First-principles data

Q: What does hybrid DFT (HSE06) give for Ba_Cs (site 2 of 3) in Cs3KS2 in P-4m2 (substituted fraction x = 1/12) (remark: doubtful: it includes the strain energy of another functional's geometry)?
A: The energy of substitution is 0.10 eV.

Q: What does DFT-LDA give for the (101) surface of MgSc2Ge2 in P4/mbm (12.0 Å film) (remark: doubtful: it includes the strain energy of another functional's geometry)?
A: The surface energy is 1.70 J m⁻².

Task: estimate the DFT (PBEsol) result for v_Mo^{0} (site 3 of 3) in V2W5Mo5 in C2/m (calculated in a cell of 36 atoms).
Answer: near-Fermi-level density of states (DOS, window half-width ≈ 0.4 eV) 0.590 states/eV per atom

Q: What does DFT (PBEsol) give for O_i^{0} in Sc2MnPt9 in P4/mmm (calculated in a cell of 24 atoms)?
A: The near-Fermi-level density of states (DOS, window half-width ≈ 0.4 eV) is 0.675 states/eV per atom, the spin polarization around the Fermi energy is 13.13 %, the M_tot per cell is 8.435 Bohr magnetons and the max. atomic spin moment ms is 3.751 Bohr magnetons.

Task: estimate the hybrid DFT (HSE06) result for a neutral Zn-on-Si antisite (site 3 of 3) in Ca2Pt3ZnSi4 in P-4m2 (40-atom cell).
Answer: near-Fermi-level density of states (DOS, window half-width ≈ 0.4 eV) 0.311 states/eV per atom

Q: What does SCAN+rVV10 give for Cd_Fe in hexagonal Fe3Sn (substituted fraction x = 1/18) (remark: doubtful: it includes the strain energy of another functional's geometry)?
A: The energy of substitution is 1.19 eV.

Q: What does DFT (PBEsol) give for V_Ge^{0} (site 1 of 5) in Ge5Si7C4 in P1 (calculated in a cell of 32 atoms)?
A: The near-Fermi-level density of states (DOS, window half-width ≈ 0.4 eV) is 0.184 states/eV per atom.

Q: What does r2SCAN+D3(BJ)-ATM give for a (11-20)-oriented RaAs2O6 surface in P-31m (9.9 Å slab)?
A: The E_vac − E_VBM is 7.07 eV.